Formula	Symmetry	Case	Functional	Remark	Result
Y2RuNiZn	Imm2, no. 44	ε_biax = +1% in the (001) plane	MACE-MPA-0 (machine-learned potential)	-	energy relative to the unstrained cell 1.555 meV/atom; mean in-plane stress, positive in tension 1.254 GPa
MoN2	P63/mmc	-1.2% uniaxial strain along [11-20]	PET-OMAD-S (machine-learned potential)	-	energy relative to the unstrained cell 1.688 meV/atom; uniaxial stress, positive in tension -4.858 GPa
ordered Mg0.25Zn0.75S0.75Se0.25	Amm2, no. 38	(001)-plane biaxial strain: -3%, cell clamped out of plane	PET-OMAD-S (machine-learned potential)	-	energy relative to the unstrained cell 17.97 meV/atom; mean in-plane stress, positive in tension -4.923 GPa
InAlSe2Te	Cm	+1.6% biaxial strain in the (001) plane, other dimensions held	r2SCAN+rVV10	-	energy relative to the unstrained cell 5.313 meV/atom; mean in-plane stress, positive in tension 1.972 GPa
YAlF6	Fm-3m, no. 225	(001)-plane biaxial strain: +3%, cell clamped out of plane	DFT-PBEsol	-	energy relative to the unstrained cell 21.51 meV/atom; mean in-plane stress, positive in tension 6.790 GPa
Hf2ZrCN2	P3m1, no. 156	+3% axial strain along [11-20] at fixed cross-section	SevenNet-l3i5 (machine-learned potential)	-	energy relative to the unstrained cell 13.91 meV/atom; uniaxial stress, positive in tension 11.82 GPa
BeZnTe2	P-4m2, no. 115	-0.8% [110] uniaxial strain	PET-OMat-S (machine-learned potential)	-	energy relative to the unstrained cell 0.240 meV/atom; uniaxial stress, positive in tension -0.391 GPa
ordered Mg0.5Cd0.25Zn0.25Te	P-4m2, no. 115	ε_biax = +3% in the (110) plane	LDA+U	-	energy relative to the unstrained cell 7.184 meV/atom; mean in-plane stress, positive in tension 1.199 GPa
Zn2Si2PAs3	C2	+2% biaxial strain in the (001) plane	PET-OMat-S (machine-learned potential)	-	energy relative to the unstrained cell 7.356 meV/atom; mean in-plane stress, positive in tension 2.664 GPa
iron monosilicide	Pm-3m, no. 221	(001)-plane biaxial strain: +3%, cell clamped out of plane	DFT (LDA)	-	energy relative to the unstrained cell 34.15 meV/atom; mean in-plane stress, positive in tension 16.89 GPa
ordered Ga0.5Al0.5N	R3m, no. 160	+0.5% [11-20] uniaxial strain	DFT-r2SCAN	-	energy relative to the unstrained cell 0.247 meV/atom; uniaxial stress, positive in tension 1.539 GPa
CoPdGe4	R-3m	-3% biaxial strain in the (0001) plane	DFT-HSE06	doubtful	energy relative to the unstrained cell 19.50 meV/atom
InGa5Te3Se3	Cm, no. 8	+2% axial strain along [010] at fixed cross-section	rVV10	-	energy relative to the unstrained cell 2.481 meV/atom; uniaxial stress, positive in tension 1.323 GPa
hexagonal zinc telluride	P6_3mc, no. 186	(11-20)-plane biaxial strain: +3%, cell clamped out of plane	PBEsol+D3(BJ)	-	energy relative to the unstrained cell 18.14 meV/atom; mean in-plane stress, positive in tension 3.277 GPa
In3Al2P5	I-4m2	+2% biaxial strain in the (001) plane	DFT-PBEsol	-	energy relative to the unstrained cell 5.642 meV/atom; mean in-plane stress, positive in tension 1.905 GPa
KAgF2	P6_3/mmc, no. 194	ε_biax = -1.5% in the (11-20) plane	DFT-r2SCAN	-	energy relative to the unstrained cell 1.331 meV/atom; mean in-plane stress, positive in tension -0.862 GPa
fluorite-type CoSi2	Fm-3m	+1% biaxial strain in the (111) plane	GFN1-xTB (tight binding)	-	energy relative to the unstrained cell 2.057 meV/atom; mean in-plane stress, positive in tension 2.305 GPa
ordered Cd0.25Hg0.25Zn0.5Te	Cm, no. 8	+2% axial strain along [100] at fixed cross-section	DFT-r2SCAN	-	energy relative to the unstrained cell 3.019 meV/atom; uniaxial stress, positive in tension 1.503 GPa
ordered In0.5Al0.5P	P-4m2, no. 115	ε_biax = +0.5% in the (110) plane	SevenNet-l3i5 (machine-learned potential)	-	energy relative to the unstrained cell 0.372 meV/atom; mean in-plane stress, positive in tension 0.510 GPa
Au3Cu	I4/mmm	+2.4% biaxial strain in the (100) plane, other dimensions held	EAM (force field)	-	energy relative to the unstrained cell 20.55 meV/atom; mean in-plane stress, positive in tension 7.827 GPa
chalcopyrite zinc silicon phosphide	-	ε_biax = +0.5% in the (001) plane	SOGGA11	-	energy relative to the unstrained cell 0.264 meV/atom; mean in-plane stress, positive in tension 0.544 GPa
Pb3Sn3SeS5	Cm, no. 8	ε_biax = +1.5% in the (100) plane	MACE-MPA-0 (machine-learned potential)	-	energy relative to the unstrained cell 1.314 meV/atom; mean in-plane stress, positive in tension 0.479 GPa
zinc-blende CdS	F-43m	+0.75% uniaxial strain along [111]	DFT-PBEsol	-	energy relative to the unstrained cell 0.291 meV/atom; uniaxial stress, positive in tension 0.517 GPa
B3 beryllium selenide	-	[001], [110] shear strain component = +3.38%	GFN1-xTB (tight binding)	-	energy relative to the unstrained cell 5.324 meV/atom; shear stress 2.970 GPa
CuSn4	Ccce, no. 68	-2% [010] uniaxial strain	HISS	doubtful	energy relative to the unstrained cell 2.866 meV/atom
Sc2Ru2Al	Immm, no. 71	ε_biax = -0.8% in the (001) plane	PET-OMat-S (machine-learned potential)	-	energy relative to the unstrained cell 1.898 meV/atom; mean in-plane stress, positive in tension -2.152 GPa
magnesium boron nitride	P4/mmm, no. 123	ε_biax = +0.8% in the (001) plane	MACE-MPA-0 (machine-learned potential)	-	energy relative to the unstrained cell 0.854 meV/atom; mean in-plane stress, positive in tension 1.550 GPa
LiVF6	C2/m	-2.4% uniaxial strain along [001]	PET-OMAD-S (machine-learned potential)	-	energy relative to the unstrained cell 0.666 meV/atom; uniaxial stress, positive in tension -0.660 GPa
ordered Cd0.2Zn0.8Se0.8Te0.2	R3m, no. 160	ε_biax = +1.6% in the (11-20) plane	r2SCAN+SOC	-	energy relative to the unstrained cell 4.232 meV/atom; mean in-plane stress, positive in tension 1.677 GPa
Be2Zn3S4Se	I-4m2	+1.2% shear strain between [100] and [001]	PET-OMat-S (machine-learned potential)	-	energy relative to the unstrained cell 0.423 meV/atom; shear stress 0.621 GPa
In3Al2GaSb6	P31m, no. 157	ε_biax = +1.5% in the (0001) plane	DFT (LDA)	-	energy relative to the unstrained cell 4.664 meV/atom; mean in-plane stress, positive in tension 1.568 GPa
Ca3MgO4	Cmmm, no. 65	-1.6% [001] uniaxial strain	rigid-ion Morse (force field)	-	energy relative to the unstrained cell 1.479 meV/atom; uniaxial stress, positive in tension -2.347 GPa